ordered W0.5Mo0.5TeSe in Pm was studied in PBE+D3(BJ) (remark: doubtful), where its electron effective mass equals 0.46 m0.
TiMoFe2 in P4/mmm was studied in WC, where its computed band-gap energy equals 0.00 eV.
CrTaC2 in R-3m was studied in DFT (PBEsol), where its net magnetization equals 0.40 μB per atom.
Within MACE-MPA-0+D3(BJ) (machine-learned potential), Nb_W (next to 6 S) in WSSe in P-6m2 (sublattice concentration 1/8) is found to have a ΔE_sub of -0.58 eV.